Simulation summary

amorphous oxide with a metal composition of In:Ga:Zn = 1:3:6, Zn atom (bonded to 4 O; 2.84 Å from the defect) at interstitial H (charge -1; as H on metal; nearest metals Zn at 1.6 Å, Zn at 1.7 Å, Zn at 2.8 Å, Zn at 2.8 Å and Ga at 2.9 Å); HSE06 on r²SCAN geometries (remark: such values missed their lab check; a learned potential made the glass; usually not the lowest form at this charge; includes a lasting rearrangement of the glass); ⁶⁷Zn quadrupolar coupling constant C_Q: 13.6 MHz
Ga-Zn-O in the amorphous phase (Ga:Zn at. ratio 1:1), Zn atom (bonded to 4 O; 2.59 Å from the defect) at an O vacancy holding two H (charge +2; as one H on metal and a hydroxyl; the missing O was bonded to 2 Ga and 1 Zn; nearest metals Ga at 1.8 Å, Zn at 2.2 Å, Ga at 2.9 Å, Zn at 3.1 Å and Ga at 3.2 Å); LAK on r²SCAN geometries (remark: such values missed their lab check; a learned potential made the glass); ⁶⁷Zn quadrupolar coupling constant C_Q: -18.0 MHz
Ga-Zn-O in the amorphous phase (Ga:Zn at. ratio 1:2), Zn atom (bonded to 4 O; 2.68 Å from the defect) at interstitial H (charge +1; as a hydroxyl; nearest metals Ga at 2.2 Å, Ga at 2.4 Å, Zn at 2.5 Å, Zn at 2.7 Å and Zn at 2.9 Å); HSE06 on r²SCAN geometries (remark: such values missed their lab check; a learned potential made the glass; the sign means little, as η is near 1); ⁶⁷Zn quadrupolar coupling constant C_Q: -24.2 MHz
amorphous In-Zn oxide (In:Zn = 2:1), Zn atom (bonded to 5 O at 1.96 to 2.19 Å), defect-free, quenched sample 4; HSE06 on r²SCAN geometries (remark: such values missed their lab check; a learned potential made the glass); ⁶⁷Zn quadrupolar coupling constant C_Q: -19.0 MHz
amorphous In-Ga-Zn oxide (In:Ga:Zn = 5:1:6), Zn atom (bonded to 4 O at 1.88 to 2.03 Å), defect-free, quenched sample 7; r²SCAN (remark: such values missed their lab check; a learned potential made the glass; the sign means little, as η is near 1); ⁶⁷Zn quadrupolar coupling constant C_Q: 13.9 MHz; electric field gradient asymmetry parameter: 0.98
In-Zn-O in the amorphous phase (In:Zn at. ratio 1:3), Zn atom (bonded to 3 O; to 4 O without the defect; 2.26 Å from the defect) at an O vacancy holding one H (charge -1; as H on metal; the missing O was bonded to 1 In and 3 Zn; nearest metals Zn at 1.5 Å, Zn at 1.9 Å, In at 2.2 Å, Zn at 2.7 Å and Zn at 2.9 Å); LAK on r²SCAN geometries (remark: such values missed their lab check; a learned potential made the glass; it may ionize in a larger cell; metals trap two of the electrons, and in HSE06 such forms are almost never as stable as charge +1); ⁶⁷Zn quadrupolar coupling constant C_Q: 46.0 MHz
amorphous In-Zn oxide (In:Zn = 1:2), Zn atom (bonded to 5 O; 3.03 Å from the defect) at an O vacancy holding two H (charge +2; as one H on metal and a hydroxyl; the missing O was bonded to 1 In and 3 Zn; nearest metals Zn at 1.9 Å, Zn at 2.0 Å, In at 2.2 Å, Zn at 2.2 Å and Zn at 2.8 Å); HSE06 on r²SCAN geometries (remark: such values missed their lab check; a learned potential made the glass); ⁶⁷Zn quadrupolar coupling constant C_Q: -10.0 MHz
amorphous oxide with a metal composition of In:Ga:Zn = 1:3:2, Zn atom (bonded to 5 O; 3.36 Å from the defect) at an O vacancy with one H 3.8 Å away (charge -1; as H on metal; the missing O was bonded to 3 Ga; the metals nearest to the vacant site are Ga at 1.4 Å, In at 2.1 Å, Zn at 2.4 Å, Ga at 3.3 Å and Ga at 3.4 Å); LAK on r²SCAN geometries (remark: such values missed their lab check; a learned potential made the glass; metals trap two of the electrons, and in HSE06 such forms are almost never as stable as charge +1); ⁶⁷Zn quadrupolar coupling constant C_Q: -11.3 MHz
amorphous oxide with a metal composition of In:Ga:Zn = 2:1:3, Zn atom (bonded to 4 O; 2.48 Å from the defect) at interstitial H (charge +1; as a hydroxyl; nearest metals Zn at 2.3 Å, Zn at 2.5 Å, Zn at 2.5 Å, Zn at 2.6 Å and Ga at 2.8 Å); LAK on r²SCAN geometries (remark: such values missed their lab check; a learned potential made the glass); ⁶⁷Zn quadrupolar coupling constant C_Q: 27.2 MHz
amorphous In-Zn oxide (In:Zn = 1:5), Zn atom (bonded to 3 O and 1 H; to 3 O without the defect; 1.68 Å from the defect) at interstitial H (charge -1; as H on metal; nearest metals Zn at 1.7 Å, Zn at 1.7 Å, Zn at 2.9 Å, Zn at 3.1 Å and Zn at 3.2 Å); HSE06 on r²SCAN geometries (remark: such values missed their lab check; a learned potential made the glass; usually not the lowest form at this charge); ⁶⁷Zn quadrupolar coupling constant C_Q: 19.4 MHz
amorphous In-Zn oxide (In:Zn = 1:1), Zn atom (bonded to 6 O; to 5 O without the defect; 3.63 Å from the defect) at an O vacancy with one H 3.4 Å away (charge -1; as H on metal; the missing O was bonded to 3 In and 1 Zn; the metals nearest to the vacant site are Zn at 1.6 Å, In at 1.9 Å, In at 1.9 Å, In at 2.8 Å and In at 3.4 Å); HSE06 on r²SCAN geometries (remark: such values missed their lab check; a learned potential made the glass; it may ionize in a larger cell; metals trap two of the electrons, and in HSE06 such forms are almost never as stable as charge +1); ⁶⁷Zn quadrupolar coupling constant C_Q: 24.0 MHz
Ga-Zn-O in the amorphous phase (Ga:Zn at. ratio 1:5), Zn atom (bonded to 4 O; 2.63 Å from the defect) at interstitial H (charge +1; as a hydroxyl; nearest metals Zn at 2.4 Å, Zn at 2.5 Å, Zn at 2.5 Å, Zn at 2.6 Å and Zn at 2.6 Å); LAK on r²SCAN geometries (remark: such values missed their lab check; a learned potential made the glass); ⁶⁷Zn quadrupolar coupling constant C_Q: 17.9 MHz